DFT results

## a-SiO2 (1.4 free OH nm⁻²), etch step (*O)3Si(OH) + HF(g) → (*O)3SiF + H2O(g) (HF replacing OH), Si center with Si-O distances of 1.62, 1.64, 1.64 and 1.66 Å before reaction, 1.62 Å bond cleaved, 1.45 nm² simulation cell
HSE06-D3(BJ)//r2SCAN+rVV10 with a ωB97M-V cluster correction results
remark: not checked against measurements; one patch of a glass that a learned potential made; one site of one small amorphous model; the surface is metastable, as it has a lower form
pre-reaction adsorption energy (negative = favorable): -0.57 eV

## H/Ge(001)-(2×1), H-covered everywhere but the reaction site, reaction Al(CH3)3(g) → Al(CH3)2* + CH3* (dissociative adsorption) at the two atoms of one dimer (bare Ge and bare Ge), 2.56 nm² supercell
HSE06-D3(BJ)//r2SCAN+rVV10 results
remark: not checked against measurements
adsorption energy prior to reaction, negative for binding: -0.93 eV
reaction energy from separated reactants to product: -2.05 eV

## (0001)-oriented beta-Si3N4 with surface concentrations of 6.0 NH2/nm2 and 6.0 NH/nm2, reaction N-H* + Ti(C5Me5)(OMe)3 → N-Ti(C5Me5)(OMe)2* + MeOH (first ligand exchange), cell area 1.50 nm²
r2SCAN+rVV10 results
remark: not checked against measurements
adsorption energy prior to reaction (negative values indicate binding): -0.93 eV
E_rxn (non-interacting reactants to non-interacting products): 0.12 eV
energy of the adsorbed products relative to the separated reactants, prior to desorption: -0.39 eV
ΔE_des (gaseous product): 0.51 eV

## 2×1-reconstructed Si(100) surface with each dimer atom capped by a single hydrogen atom, reaction Si-H* + SiMe3(NHSiMe3) → Si-NHSiMe3* + SiHMe3 (ligand's swap with surface hydrogen), cell area 1.18 nm²
HSE06-D3(BJ)//r2SCAN+rVV10 results
remark: not checked against measurements
adsorption energy prior to reaction (negative values indicate binding): -0.65 eV
E_rxn (non-interacting reactants to non-interacting products): -0.15 eV
energy of the adsorbed products relative to the separated reactants, prior to desorption: -0.64 eV
ΔE_des (gaseous product): 0.50 eV

## hydroxylated alpha-Al2O3 (0001) surface with 15.3 bridging OH groups per square nanometre, reaction O-AlMe2* + N2O → O-AlMe(OMe)* + N2 (oxidant's insertion; following O-H* + AlMe3 → O-AlMe2* + CH4; the grafted Al is bonded to one O and one OH of the surface), 1.37 nm² supercell
ωB97M-V//r2SCAN+rVV10 results
remark: not checked against measurements
adsorption energy prior to reaction, negative for binding: -0.38 eV
reaction energy with both reactants and products at infinite separation: -3.81 eV
E(separated products, best site found) − E(separated reactants): -4.03 eV
ΔE_rxn from the separated reactants to the adsorbed products, prior to desorption: -4.00 eV
energy required to desorb the gaseous product: 0.19 eV